Q: What does r²SCAN+rVV10 give for the reaction NH2* → NH* + H* (decomposition of an adsorbed fragment; the group's H moves to a surface Si atom that is bonded to its site) at the two atoms of one dimer (Si-NH2 and bare Si) on 3C-SiC(001)-2×1, otherwise covered with H (periodic surface cell, 1.52 nm²) (remark: this method missed its lab check on barriers; the reference surface relaxed to a lower form)?
A: The activation barrier is 2.47 eV.

Q: What does HSE06 on r²SCAN geometries give for an In atom (bonded to 4 O; 3.02 Å from the defect) at interstitial H (charge +1; as a hydroxyl; nearest metals Zn at 2.6 Å, In at 2.7 Å, In at 3.0 Å, In at 3.0 Å and In at 3.0 Å) in amorphous In-Ga-Zn-O (In:Ga:Zn = 2:1:1) (remark: such values missed their lab check, which had only other elements; a learned potential made the glass; includes a lasting rearrangement of the glass)?
A: The nuclear quadrupole interaction constant C_Q(¹¹⁵In) is 264 MHz.

Task: estimate the HSE06 result for the Ag_Zn–H_i center in B4 zinc oxide (energetically preferred configuration in each charge state) (remark: not checked against measurements).
Answer: (+1/0) charge transition level above the VBM at -1.5% hydrostatic volume change 0.590 eV, (+1/0) charge transition level above the VBM at +1.5% hydrostatic volume change 0.599 eV, CTL (+1/0) referenced to the valence band edge, -2% in-plane biaxial strain on (001) 0.342 eV, CTL (+1/0) referenced to the valence band edge, +2% in-plane biaxial strain on (001) 0.774 eV, Fermi level above E_V at which the stable charge state changes between +1 and 0, for the lowest-energy defect orientation at -1% strain under uniaxial stress along [100] 0.552 eV and Fermi level above E_V at which the stable charge state changes between +1 and 0, for the lowest-energy defect orientation at +1% strain under uniaxial stress along [100] 0.621 eV

Q: What does RPBE-D3//r²SCAN+rVV10 give for Hf(NMe2)4 adsorbed on GaN(0001), with H on three in four of the top Ga atoms (coverage 0.95 × 10¹⁴ cm⁻², molecular state) (remark: not checked against measurements; the slab has an unscreened polarization field; a bond of the surface opens)?
A: The adsorption energy, negative when adsorption is favourable is -2.36 eV.

Task: estimate the HSE06 on r²SCAN geometries result for an O atom (bonded to 1 In, 1 Ga and 2 Zn; 3.01 Å from the defect) at interstitial H (charge -1; as a hydroxyl; nearest metals Zn at 2.4 Å, Zn at 2.5 Å, Zn at 2.6 Å, Zn at 2.7 Å and In at 2.8 Å) in amorphous In-Ga-Zn-O (In:Ga:Zn = 1:1:2) (remark: such values missed their lab check; a learned potential made the glass; it may ionize in a larger cell; metals trap two of the electrons, and in HSE06 such forms are almost never as stable as charge +1; the sign means little, as η is near 1).
Answer: ¹⁷O C_Q -2.25 MHz

Task: estimate the RPBE//rev-vdW-DF2 result for NH3 adsorbed on the Mo(110) surface with 2.3 preadsorbed EtCp ligands per nm² (cell cross-section 1.75 nm^2) (remark: the same calculation in rev-vdW-DF2 missed its lab check on clean surfaces).
Answer: surface binding energy of the adsorbate, E_b (negative if bound) 0.20 eV

Q: What does transition-state theory on rev-vdW-DF2//r²SCAN+rVV10 give for the etch step (*Ge)(*GeH)Ge(OH)2 + HF(g) → (*Ge)GeF(OH)2 + *GeH2 (HF breaking the Ge-Ge chain bond; once the site has reacted with 1 H2O) on (110) surface of germanium with every outermost atom terminated by a single hydrogen atom (supercell cross-section 1.36 nm²) (remark: r2SCAN+rVV10 missed its lab check on barriers; a higher saddle may lie on the way)?
A: The log₁₀ of the barrier-crossing rate (s⁻¹ per free site) from the gas phase at 25 °C and 1 Torr is -14.2, the log₁₀ of the barrier-crossing rate (s⁻¹ per free site) from the gas phase at 250 °C and 1 Torr is -6.9, the log₁₀ of the barrier-crossing rate (s⁻¹ per free site) from the gas phase at 600 °C and 1 Torr is -2.9, the log₁₀[k(25 °C)/s⁻¹] for reaction from the adsorbed complex is -13.2, the log₁₀[k(250 °C)/s⁻¹] for reaction from the adsorbed complex is -2.2 and the log₁₀[k(600 °C)/s⁻¹] for reaction from the adsorbed complex is 3.8.

Task: estimate the result of a mean-field microkinetic model on RPBE//rev-vdW-DF2 (worse than guessing on published processes) for thermal-mode ALD of CoSi2, step 1 Co(CO)3(NO), step 2 Si2H6, on the CoSi2(110) growth surface with both Co and Si in the terminating layer (doses: 10 Pa for 2 s then 100 Pa for 10 s, with 5 s purges) (remark: this model missed its lab check; the model has no sink for the precursor's carbon, so any that stays limits growth; saturation is unsure, as dense layers rebuild the surface; no growth of CoSi2, with solid Si3N4 favoured; that may be false, as this functional puts deposition too far uphill).
Answer: net Co GPC at 200 °C 0.00 atoms/nm², net Si GPC at 200 °C 0.00 atoms/nm², net Co GPC at 300 °C 0.018 atoms/nm² and net Si GPC at 300 °C 0.037 atoms/nm²

Task: estimate the r²SCAN+rVV10 result for tetragonal (P42/nmc) HfO2 with Y on 12.5% of the cation sites and compensating vacancies on 3.12% of the O sites, with the dopants filling adjacent cation planes in turn, normal to the polar phase's b axis (stress-free, Hf28Y4O62 cell) (remark: the tetragonal cell is distorted, and is tetragonal only on average).
Answer: average effective coordination number of Y 7.4, mean bond length at Y sites 2.296 angstrom, average effective coordination number of Hf 6.7, mean bond length at Hf sites 2.138 angstrom, average effective coordination number of O 3.5 and mean bond length at O sites 2.154 angstrom

Task: estimate the r²SCAN result for one excess Ca atom in hydrogenated a-Si with 10% H (charge state q = +2, arithmetic mean over cells) (remark: a learned potential made the glass).
Answer: M_tot at the migration IS 0.0 Bohr magnetons, shortest interatomic distance to Ca in the initial state of migration 2.34 angstrom and lattice strain energy of the amorphous network before the migration jump -0.24 eV

Task: estimate the r²SCAN ΔSCF on r²SCAN+rVV10 geometries result for a C atom (bonded to 3 H and N; one of 2 alike) of intact adsorbed SiH3(NMe2) on HfO2(-111) (monoclinic, hydroxylated, 2.3 terminal OH nm⁻² + 2.3 bridging OH nm⁻²) (adsorption density 0.76 nm⁻²) (remark: its lab check passed, but had no case like this).
Answer: C 1s BE (vs. E_vac of the adsorbate-free surface, one-point calibration to experiment) 289.87 eV

Task: estimate the r²SCAN+rVV10 result for the etch step *PH2 + *PH → *P + PH3(g) (PH3 forming from PH2 and a neighbouring PH; once the site has reacted with 3 HF) on pristine GaP(110) (supercell cross-section 1.25 nm²) (remark: the initial surface may have a lower form).
Answer: zero-point contribution to the activation barrier -0.10 eV